{"compound": "single Bi adatom at a close-packed step on the Au(100) surface", "method": "DFT (PBEsol)", "ΔE(terrace → step foot) [eV]": 0.010}
{"compound": "isolated W adatom at the A-type step (square microfacet) of Rh(111)", "method": "RPBE", "remark": "the adatom is metastable, as it's lower once it enters or rearranges the surface", "ΔE(terrace → step foot) [eV]": -1.163}
{"compound": "isolated Al adatom at the A-type step (square microfacet) of Mg(0001)", "method": "DFT (PBEsol)", "remark": "the adatom is metastable, as it's lower once it enters or rearranges the surface", "ΔE(terrace → step foot) [eV]": -1.016}
{"compound": "lone Sb adatom on stepped Hf(0001) at the B step (triangular microfacet)", "method": "DFT (PBEsol)", "ΔE(terrace → step foot) [eV]": -0.782}
{"compound": "isolated Cr adatom at the A-type step (square microfacet) of Cu(111)", "method": "RPBE", "ΔE(terrace → step foot) [eV]": -0.514}
{"compound": "single Fe adatom at a close-packed step on the Ta(110) surface", "method": "RPBE", "ΔE(terrace → step foot) [eV]": -0.572}
{"compound": "lone Hf adatom on stepped Ru(0001) at the B step (triangular microfacet)", "method": "r2SCAN+rVV10", "remark": "the program warned about an electronic state; the slab's magnetism may be an artefact", "ΔE(terrace → step foot) [eV]": -0.747}
{"compound": "isolated Ag adatom at the A-type step (square microfacet) of Ir(111)", "method": "r2SCAN+rVV10", "ΔE(terrace → step foot) [eV]": -0.768}
{"compound": "a single Bi adatom at a B step (with a triangular microfacet) of Zn(0001)", "method": "DFT (PBEsol)", "remark": "the adatom is metastable, as it's lower once it enters or rearranges the surface", "ΔE(terrace → step foot) [eV]": -0.762}
{"compound": "isolated Nb adatom at the A-type step (square microfacet) of Ag(111)", "method": "RPBE", "remark": "the adatom is metastable, as it's lower once it enters or rearranges the surface", "ΔE(terrace → step foot) [eV]": -0.724}
{"compound": "isolated Ir adatom at the A-type step (square microfacet) of Ni(111)", "method": "RPBE", "ΔE(terrace → step foot) [eV]": -1.255}